Simulation summary

low-density non-crystalline InGaZnO₄ (mass density 5.53 g/cm³), Zn atom (neighbours O at 2.00, 2.03, 2.07 and 2.19 Å; H at 1.78 Å; nearest metal Ga at 2.87 Å; 1.78 Å from the defect) at an O vacancy holding one H (charge 0; as H on metal; the missing O was bonded to 1 Ga and 2 Zn; nearest metals Zn at 1.6 Å, Zn at 1.8 Å, Ga at 2.2 Å, Zn at 3.3 Å and Ga at 3.3 Å)
functional: LAK on r²SCAN geometries
remark: not checked against measurements; a learned potential made the glass; the isotropic part lacks core polarization; this form is never the stable one in HSE06
isotropic value of the ⁶⁷Zn hyperfine A tensor: 40.5 MHz
principal ⁶⁷Zn hyperfine coupling constant of smallest magnitude: 38.2 MHz
principal ⁶⁷Zn hyperfine coupling constant of intermediate magnitude: 38.8 MHz
principal ⁶⁷Zn hyperfine coupling constant of largest magnitude: 44.7 MHz

*IrCl₃ → *IrCl₂ + *Cl on CH₃*-precovered Ir(111), 7.8 CH₃* nm⁻², A = 1.03 nm²
functional: RPBE//rev-vdW-DF2
energy of the activated complex relative to the reactant in the gas phase: 1.06 eV
change in apparent activation energy relative to the clean surface, both measured from the gas phase: 3.69 eV

cubic ordered In₀.₂₅Al₀.₇₅As (space group P-43m, No. 215), N interstitial, chemically ordered alloy
functional: HSE06
remark: a lower state may be missing; this method missed its lab check
transition level ε(+1/0) measured from the VBM: 0.29 eV
transition level ε(+1/0) measured down from the CBM: 1.86 eV
transition level ε(0/-1) measured from the VBM: 0.99 eV
transition level ε(0/-1) measured down from the CBM: 1.16 eV
transition level ε(-1/-3) measured from the VBM: 1.78 eV
transition level ε(-1/-3) measured down from the CBM: 0.37 eV

cubic Ni₃Si (trinickel silicide) (space group Pm-3m, No. 221), Al substituting for Si, Δμi ≤ 0 and vacancy E_f ≥ 0 as the only bounds on the rich limits, no limits from other compounds
functional: PBEsol on r²SCAN geometries
remark: not checked against measurements
solution energy of Al under Ni-rich conditions, relative to bulk Al: -1.84 eV
solution energy of Al under Si-rich conditions, relative to bulk Al: 0.28 eV

CH₃CHCH₂* → CH₃CHCH* + H* on the Si/Ti-terminated C54-TiSi₂(131) surface (lattice parameters a < b < c)
functional: harmonic transition-state theory on r²SCAN+rVV10//rev-vdW-DF2
remark: the same calculation in rev-vdW-DF2 missed its lab check on barriers
log10 of the forward rate constant in s⁻¹ at 200 °C: 5.4
log10 of the forward rate constant in s⁻¹ at 300 °C: 6.7
log10 of the forward rate constant in s⁻¹ at 400 °C: 7.7
log10 of the backward rate constant in site⁻¹ s⁻¹ at 300 °C and unit coverages: 5.2
common logarithm of the reaction probability per molecule striking the surface from the gas at 300 °C: -0.1

indium zinc oxide (amorphous, 2 In per 1 Zn), random atom, without defects
functional: HSE06 ΔSCF on r²SCAN geometries
remark: not checked against measurements; a learned potential made the glass
Zn 2p core-level shift (CLS) from the mean Zn 2p BE of the defect-free film, maximum across 16 sites: 0.54 eV
site-to-site variation (1σ) in the Zn 2p core-level shift across 16 sites: 0.30 eV
site-averaged Zn 2p CLS in 4-fold oxygen coordination (13 sites, site BE minus mean Zn BE in the defect-free film): -0.02 eV
site-averaged Zn 2p CLS in 5-fold oxygen coordination (3 sites, site BE minus mean Zn BE in the defect-free film): -0.17 eV

an O vacancy with added H and F near the interface of amorphous SiO2 on amorphous InGaZnO4, 6.4 Å into the amorphous InGaZnO4 from interface 1
functional: HSE06
remark: one site in one model
M_tot (spin) for charge state +2: 0.00 μB

amorphous SiO₂ with a surface OH density of 4.1 nm⁻², band of the Si-O stretch of OH bonded to Si (mixed with the bend of OH bonded to Si; motion of the slab's own bonds; the higher in wavenumber of 2 such; one mode per cell) at the reacting site after the step O-H* + O-SiMe2(NMe2)* → (O)2SiMe2* + HNMe2 (earlier: SiMe2(NMe2)2 binds at O-H and loses NMe2 as HNMe2), simulation cell of 1.5 nm²
functional: r²SCAN+rVV10
remark: one small patch, and a learned potential made the glass; the product may have lower forms
avg. bond length (stretching bonds): 1.602 Å
Cartesian interatomic force constant along the bond: 31.0 eV/Å²
share of the assigned vibration in the band: 39 %

bare RuAl(110) surface, ordered monolayer of the sulfonic acid C8H18O3S (R-SO3H → RSO3* + ½ H2, R = octyl), packing density 3.99 molecules/nm², 1 per supercell
functional: rev-vdW-DF2
remark: this kind of calculation missed its lab check; r2SCAN+rVV10's magnetism here may be an artefact; such tilts were far too large
chain tilt angle from the surface normal: 41 deg

MgZnSe2 (space group P-4m2), interstitial Pd, an ordered alloy
functional: G₀W₀@r²SCAN + r²SCAN+rVV10 relaxation energies
remark: a lower state may be missing; less sure for a partly filled d or f shell; the host's gap may be too narrow; not converged with the cell's size; not checked against measurements
transition level ε(+1/0) measured from the VBM: 1.08 eV

bare Ru(10-10), ordered monolayer of the thiol C4H10S (R-SH → RS* + ½ H2, R = butyl)
functional: optB88-vdW on rev-vdW-DF2 geometries
remark: this kind of calculation missed its lab check
surface coverage giving the lowest energy per molecule, out of 3.49 and 4.36: 4.36 molecules/nm²

indium zinc oxide (amorphous, 1 In per 3 Zn), In atom (bonded to 6 O; 3.34 Å from the defect) at an O vacancy with one H 2.1 Å away (charge -1; as H on metal; the missing O was bonded to 2 In and 2 Zn; the metals nearest to the vacant site are Zn at 1.7 Å, In at 2.0 Å, Zn at 2.3 Å, In at 2.6 Å and Zn at 2.6 Å)
functional: r2SCAN
remark: not checked against measurements; a learned potential made the glass; it may ionize in a larger cell; metals trap two of the electrons, and in HSE06 such forms are almost never as stable as charge +1; without the cell's charged background, about 0.2 eV higher per unit of positive charge; with the core hole its sign may differ
initial-state contribution to the In 1s binding energy shift from the average over In atoms in the defect-free film: -0.25 eV
defect-induced initial-state shift in the In 1s binding energy of the same atom: -0.01 eV

gallium zinc oxide (amorphous, 1 Ga per 2 Zn), O atom (bonded to 1 Ga and 2 Zn; to 1 Ga and 3 Zn without the defect; 2.76 Å from the defect) at an O vacancy with one H 2.8 Å away (charge -1; as H on metal; the missing O was bonded to 3 Ga; the metals nearest to the vacant site are Ga at 1.5 Å, Ga at 1.6 Å, Ga at 2.5 Å, Zn at 3.3 Å and Zn at 3.7 Å)
functional: HSE06 on r²SCAN geometries
remark: such values missed their lab check; a learned potential made the glass; metals trap two of the electrons, and in HSE06 such forms are almost never as stable as charge +1
nuclear quadrupole coupling constant C_Q of ¹⁷O: 5.60 MHz

an O vacancy in amorphous In-Si oxide (In:Si = 5:1)
functional: HISS
remark: a learned potential made the glass; leaves out levels buried in the valence band; some of its traps are shallow in r2SCAN, and may ionise in a larger cell
σ(occupied KS defect level) over sites, q = 0: 0.61 eV

hydrogen-terminated silicon (100)-(2×1) with one hydrogen atom at each end of every dimer, loss peak (mostly the Si-H stretch of SiH bonded to three Si) in the infrared difference spectrum (after less before, reacting groups only, field normal to the surface, 20 cm-1 line width) of the step Si-H* + Mo(NtBu)2(NMe2)2 → Si-Mo(NtBu)2(NMe2)* + HNMe2, simulation cell of 1.2 nm²
functional: r²SCAN+rVV10
remark: not checked against measurements; the product may have lower forms
per-cell reduction in infrared intensity IIR, from peak height as a single-line equivalent: 70 km/mol

O interstitial near the amorphous Al₂O₃/amorphous In₃GaZn₂O₈ interface, a-In₃GaZn₂O₈, 2.4 Å from interface 1, neighbours 2 Ga + 1 O at q = +2, 2 Ga + 1 Zn at q = -2
functional: HSE06
remark: one site in one model; the defect moves or rebonds away from this site; not converged with the cell's size; its depth differs with its charge; this method missed its lab check
U_eff (q = -1): -1.32 eV

bare Ti(0001), Ru atom (in O2Ru; bonded to 2 O, and to 2 Ti of the surface) of reacted RuO4 (split into ORu (on Ti) and 3 × O (on Ti)), coverage 0.84 per nm²
functional: RPBE ΔSCF on r²SCAN+rVV10 geometries
remark: not checked against measurements; other products may be lower; less sure for a transition metal in a compound
shift in Ru 3d5/2 core ionisation energy (binding energy plus adsorbate-free surface work function) relative to ruthenium attached to 4 O in RuO₄ gas: -11.50 eV

F_O in amorphous In-Ga oxide (In:Ga = 1:2), site: O, original bonds: O–Ga 1.81 Å, O–Ga 1.86 Å, O–In 2.06 Å
functional: HSE06 (relaxed in HSE06)
remark: a learned potential made the glass; not checked against measurements; one site in one model
Fermi level, counted upwards from the conduction band minimum, at which the ion takes two electrons and parts into a neutral O vacancy and a distant ion (charge +1): 0.29 eV

second transition state in the aqueous cleavage of the Si-O bond of Si(NH2)2(OH)-OSiH3 (a cluster model of silicon oxynitride) by HF2⁻ with NH4⁺, 3 further explicit waters, etchant at 1 mol/L, its parts already together, associative path; at this point: H transfer
functional: B3LYP-D4/C-PCM
Si(central)–O(leaving) bond length: 1.650 Å
imaginary frequency (absolute value): 1011 cm⁻¹

ordered In₀.₅Ga₀.₅As, primary knock-on arsenic atom, CuAu-ordered ZB, first shell 2 Ga and 2 In, 144 atoms per supercell, 0 K, recoil direction [-1 0.89 0.53], 12° off the closest bond, b = 0.5 Å from the Ga atom 2.4 Å downstream, single run, ER = 10.9 eV
functional: r²SCAN molecular dynamics
number of surviving As vacancies: 0.00
number of surviving Ga vacancies: 1
number of surviving In vacancies: 0.00
final count of defect atoms (interstitials + shifted atoms + antisites): 1
like-atom replacement count: 0.00
final displacement of the primary knock-on atom: 0.2 Å

fluorinated monoclinic HfO2(-111), with 18.3 F per nm², recoil ejection of HfF from the surface, kick along the outward normal to the group HfF as a whole with ligands that it shared with its neighbours, which has 4 Hf-O, 3 Hf-F and 1 F-Hf bonds to the surface and whose Hf lies 2.72 Å below the highest atom, 1.31 nm² cell at 0 K, one trajectory after a recoil of 22.25 eV, the departing fragment being the kicked atoms with any ligands that hung on them, less any that have broken away
functional: r²SCAN molecular dynamics
remark: may be off, as the trajectory didn't conserve energy well
μ of the departing fragment within its integration spheres at 12.83 fs: 0.00 μB
μ of the departing fragment within its integration spheres at 23.25 fs: 0.00 μB
μ of the departing fragment within its integration spheres at 36.81 fs: 0.00 μB
μ of the departing fragment within its integration spheres at 50.22 fs: 0.00 μB
μ of the departing fragment within its integration spheres at 64.62 fs: 0.00 μB
μ of the departing fragment within its integration spheres at 79.71 fs: 0.00 μB

single adatom of W at a step of type A (square microfacet) on Pd(111)
functional: r²SCAN+rVV10
remark: this method missed its lab check on barriers; the adatom is metastable, as it's lower once it enters or rearranges the surface; the slab's magnetism may be an artefact
edge-diffusion activation barrier at the lower step edge (hop mechanism): 1.008 eV

reaction MoH2Cp2(g) + 6 O3(g) → Mo(s) + 8 CO2(g) + 2 CO(g) + 6 H2(g)
functional: rev-vdW-DF2
remark: this method missed its lab check, putting depositions too far uphill
E_elec(products) − E_elec(reactants): -41.95 eV
ΔG_rxn (200 °C, each gas at 1 bar): -48.34 eV
ΔG_rxn (300 °C, each gas at 1 bar): -49.52 eV
ΔG_rxn (400 °C, each gas at 1 bar): -50.70 eV

cubic indium oxide, Si substituting for In adjacent to Mo substituting for In, charge +2, spin 1, on the In site with 6 O at a mean 2.19 Å and the In site with 6 O at a mean 2.19 Å, about C1 symmetry, nucleus: O with 1 Mo at 1.92 Å and 2 In at 2.14 to 2.17 Å, 1.92 Å from the atom with the most spin
functional: HSE06
¹⁷O A-tensor eigenvalue of smallest magnitude: 3.19 MHz
principal component of A(¹⁷O) with the second-largest magnitude: 6.90 MHz
¹⁷O principal hyperfine coupling constant (largest in magnitude): -9.98 MHz
core spin-polarisation contribution to A_iso(¹⁷O): 2.18 MHz

the gas-phase dissociative ionization e⁻ + InCl(NEt2) → In(NEt2) + Cl⁺ + 2 e⁻
functional: CCSD(T)//ωB97X-D3(BJ)
remark: not checked against measurements
0 K thermochemical threshold energy: 15.21 eV

outward N diffusion step at the Ti₅Si₃(0001) surface terminated by Si and Ti, N coverage 10.4 atoms/nm² (5 per cell), most weakly bound atom moving from its most stable subsurface site (depth ≤ 2.15 Å) to its most stable surface site, the rest staying adsorbed
functional: BEEF-vdW on rescaled rev-vdW-DF2 geometries
remark: not checked against measurements; metastable, as a structure with one of the layer's atoms under the surface lies lower; the highest saddle may be that of a move along the surface
overall activation barrier Ea (not ZPE-corrected): 3.22 eV

breaking of the Sc-N bond in a cluster model of ScN, ScCl₂(H₂O)-NHSc(OH)₂(H₂O), on reaction with HCl in the aqueous phase, 3 extra explicit H2O, [preassociated etchant] = 1 M, via initial coordination of the entering group to the metal
functional: ωB97M-V/SMD//B3LYP-D4
remark: this method missed its lab check; the change with temperature is unreliable; the metal has fewer neighbors than in many solids, so may react far more easily than its film; the metal may hold too few waters; ωB97M-V's barriers on metals are below measured ones; forms with a further bridge, which can be much lower, were left out
Gibbs free energy of activation ΔG‡ at 80 °C for the greatest climb from the reactants or any previously reached minimum: 72.3 kJ mol⁻¹
log₁₀(k_TST/s⁻¹) per bond (80 °C, [preassociated etchant] = 1 M): 2.2

substitutional nitrogen (N_O) near the interface in an amorphous HfO₂-on-In₃GaZn₂O₈ stack, both layers amorphous, 2.6 Å from interface 1 in a-In₃GaZn₂O₈, coordinated by 3 In and 1 Zn
functional: HSE06
remark: one site in one model; a metastable level; the glass itself may hold the carrier; includes a wider rearrangement of the stack; this method missed its lab check; includes rebonding
vertical CTL (0 → +1) referenced to the VBM of a-In₃GaZn₂O₈: -0.30 eV
structural relaxation energy after vertical charging, q = 0 to q = +1: 2.14 eV
mass-weighted atomic displacement on charge capture or emission, ΔQ (+1/0): 16.6 amu^½ Å

diffusion of the pair of substitutional Al and a vacancy on Ti sites along the Σ11 (113)[1-10] symmetric tilt grain boundary in rock-salt TiN
functional: RPBE
remark: not checked against measurements; not relaxed in its magnetic state
activation energy for migration along [1-10]: 2.48 eV
minimum migration barrier over directions, relative to the bulk value: -1.00 eV
migration barrier in the easiest direction minus the bulk's, plus the segregation energy: -1.80 eV

4H-silicon carbide, O interstitial adjacent to S substituting for C, 4H polytype, charge +1, spin 1/2, on the quasi-cubic site of C, about C1 symmetry, nucleus: Si with 1 O at 1.78 Å and 4 C at 1.90 to 1.95 Å, 1.9 Å from the atom with the most spin
functional: r²SCAN on HSE06 geometries
remark: this charge is never the stable one
atomic spin population (Voronoi partitioning): -0.009 electrons

β2 phase of the otherwise clean InAs(001)-(2×4) surface, reaction PH3(g) + CH3* → PH2* + CH4(g) (exchange with a surface group; the molecule's H atom bonds to the surface group's C atom, and the rest of the molecule stays on the surface) at a surface In atom at the trench's edge, H adsorbed on a neighbouring As atom, 2.96 nm² slab cell
functional: r²SCAN+rVV10
TS distance between the H and C atoms that become bonded: 1.42 Å
transition-state interatomic distance of the P–H bond broken in the reaction: 1.77 Å
transition-state interatomic distance of the In–C bond broken in the reaction: 2.40 Å
lower bound on the imaginary frequency of the transition state: 1232 cm⁻¹

rutile tin dioxide, Bi substituting for Sn, global-minimum configuration found for each charge state
functional: r2SCAN
remark: not checked against measurements
lowest principal value of the defect elastic dipole, q = +1, Fermi energy at the valence-band maximum (expansion positive): 1.9 eV
intermediate principal double-force moment of the defect (elastic dipole, positive = expansive), charge +1, Fermi level at the top of the valence band: 5.3 eV
maximum eigenvalue of the elastic dipole tensor Pij for q = +1 and EF = E_VBM (positive = expansive): 6.5 eV